Simulation summary

With LAK on r2SCAN geometries, we obtain for an O atom (bonded to 3 In and 1 Zn; 3.61 Å from the defect) at an O vacancy (charge +2; the missing O was bonded to 2 In and 2 Zn; nearest metals In at 2.3 Å, In at 2.5 Å, Zn at 2.5 Å, Zn at 2.7 Å and Zn at 2.8 Å) in amorphous In-Ga-Zn oxide (In:Ga:Zn = 5:1:3) (remark: such values missed their lab check; a learned potential made the glass; includes a lasting rearrangement of the glass) a quadrupole coupling C_Q of ¹⁷O of 2.41 MHz.

Calculations on an O atom (bonded to 1 In and 2 Ga; 3.68 Å from the defect) at interstitial H (charge -1; as H on metal; nearest metals Ga at 1.6 Å, Ga at 1.7 Å, Ga at 2.7 Å, Ga at 3.1 Å and Ga at 3.1 Å) in a-In-Ga-O (cation ratio In:Ga = 1:5) with DFT (r2SCAN) (remark: such values missed their lab check; a learned potential made the glass; usually not the lowest form at this charge) yield a quadrupole coupling C_Q of ¹⁷O of 5.53 MHz and a field-gradient asymmetry η of 0.76.

Calculations on an O atom (bonded to 4 In; 3.43 Å from the defect) at interstitial H (charge -1; as a hydroxyl; nearest metals Zn at 2.2 Å, In at 2.3 Å, In at 2.6 Å, In at 2.8 Å and In at 3.4 Å) in a-In-Zn-O (cation ratio In:Zn = 5:1) with DFT (r2SCAN) (remark: such values missed their lab check; a learned potential made the glass; it may ionize in a larger cell; metals trap two of the electrons, and in HSE06 such forms are almost never as stable as charge +1; the sign means little, as η is near 1) yield a quadrupole coupling C_Q of ¹⁷O of -1.51 MHz and a field-gradient asymmetry η of 0.94.

Calculations on an O atom (bonded to 1 In, 1 Ga and 1 Zn; 3.74 Å from the defect) at an O vacancy with one H 2.6 Å away (charge -1; as H on metal; the missing O was bonded to 1 In and 2 Ga; the metals nearest to the vacant site are Ga at 1.4 Å, In at 1.9 Å, Ga at 2.1 Å, Zn at 3.1 Å and Ga at 3.4 Å) in In-Ga-Zn oxide (amorphous, 1:4:1 metal atomic ratio) with DFT (r2SCAN) (remark: such values missed their lab check; a learned potential made the glass; metals trap two of the electrons, and in HSE06 such forms are almost never as stable as charge +1) yield a quadrupole coupling C_Q of ¹⁷O of 5.55 MHz and a field-gradient asymmetry η of 0.51.

With DFT (r2SCAN), we obtain for an O atom (bonded to 1 In and 3 Zn; 3.73 Å from the defect) at two interstitial H from a split H2 (charge 0; as one H on metal and a hydroxyl; the metals nearest to either H are Zn at 1.7 Å, In at 2.1 Å, In at 2.6 Å, In at 2.8 Å and In at 2.9 Å) in a-In-Zn-O (cation ratio In:Zn = 2:1) (remark: such values missed their lab check; a learned potential made the glass) a quadrupole coupling C_Q of ¹⁷O of -1.19 MHz and a field-gradient asymmetry η of 0.57.

Calculations on an O atom (bonded to 2 In and 1 Ga; to 2 In and 2 Ga without the defect; 3.10 Å from the defect) at an O vacancy holding one H (charge -1; as H on metal; the missing O was bonded to 2 In, 1 Ga and 1 Zn; nearest metals Ga at 1.6 Å, In at 2.1 Å, In at 2.2 Å, Zn at 2.9 Å and Zn at 3.0 Å) in In-Ga-Zn oxide (amorphous, 3:2:1 metal atomic ratio) with HSE06 on r2SCAN geometries (remark: such values missed their lab check; a learned potential made the glass; it may ionize in a larger cell; metals trap two of the electrons, and in HSE06 such forms are almost never as stable as charge +1) yield a quadrupole coupling C_Q of ¹⁷O of 5.80 MHz.

With HSE06 on r2SCAN geometries, we obtain for an O atom (bonded to 1 Ga and 2 Zn at 1.85 to 1.92 Å) in a-Ga-Zn-O (cation ratio Ga:Zn = 1:1) (defect-free, quenched sample 6) (remark: such values missed their lab check; a learned potential made the glass) a quadrupole coupling C_Q of ¹⁷O of 5.46 MHz.

With DFT (r2SCAN), we obtain for an O atom (bonded to 1 Ga and 2 Zn; 3.06 Å from the defect) at an O vacancy holding one H (charge -1; as H on metal; the missing O was bonded to 3 Ga and 1 Zn; nearest metals Ga at 1.6 Å, Ga at 1.7 Å, Ga at 2.3 Å, Zn at 2.6 Å and Ga at 3.4 Å) in a-Ga-Zn-O (cation ratio Ga:Zn = 5:1) (remark: such values missed their lab check; a learned potential made the glass; metals trap two of the electrons) a quadrupole coupling C_Q of ¹⁷O of 5.00 MHz and a field-gradient asymmetry η of 0.74.

Calculations on an O atom (bonded to 3 In; 3.58 Å from the defect) at an O vacancy holding two H (charge +2; as one H on metal and a hydroxyl; the missing O was bonded to 3 In and 1 Zn; nearest metals In at 2.1 Å, In at 2.2 Å, Zn at 2.7 Å, In at 2.7 Å and Zn at 2.9 Å) in In-Ga-Zn oxide (amorphous, 3:1:1 metal atomic ratio) with HSE06 on r2SCAN geometries (remark: such values missed their lab check; a learned potential made the glass) yield a quadrupole coupling C_Q of ¹⁷O of 2.77 MHz.

Calculations on an O atom (of a hydroxyl; neighbours In at 2.14 Å (which has 5 O), In at 2.30 Å (5 O), Ga at 2.34 Å (6 O); H at 0.998 Å; 1.0 Å from the defect) at interstitial H (charge -1; as a hydroxyl; nearest metals In at 2.5 Å, In at 2.5 Å, In at 2.5 Å, Ga at 2.9 Å and Ga at 3.1 Å) in amorphous In-Ga oxide (In:Ga = 1:2) with LAK on r2SCAN geometries (remark: such values missed their lab check; a learned potential made the glass; metals trap two of the electrons, and in HSE06 such forms are almost never as stable as charge +1; includes a lasting rearrangement of the glass; the sign means little, as η is near 1) yield a quadrupole coupling C_Q of ¹⁷O of 4.14 MHz and a field-gradient asymmetry η of 0.93.

With LAK on r2SCAN geometries, we obtain for an O atom (bonded to 3 Ga; 3.19 Å from the defect) at an O vacancy holding one H (charge +1; as H on metal; the missing O was bonded to 2 Ga and 1 Zn; nearest metals Ga at 1.7 Å, Zn at 1.8 Å, Ga at 3.0 Å, Zn at 3.3 Å and Ga at 3.5 Å) in a-Ga-Zn-O (cation ratio Ga:Zn = 2:1) (remark: such values missed their lab check; a learned potential made the glass) a quadrupole coupling C_Q of ¹⁷O of 4.81 MHz.

Calculations on an O atom (bonded to 4 In; to 4 In and 1 Ga without the defect; 3.20 Å from the defect) at an O vacancy (charge +2; the missing O was bonded to 1 In and 2 Ga; nearest metals Ga at 2.6 Å, In at 2.7 Å, In at 2.9 Å, Ga at 2.9 Å and Ga at 3.5 Å) in a-In-Ga-O (cation ratio In:Ga = 2:1) with LAK on r2SCAN geometries (remark: such values missed their lab check; a learned potential made the glass; includes a lasting rearrangement of the glass) yield a quadrupole coupling C_Q of ¹⁷O of 1.49 MHz.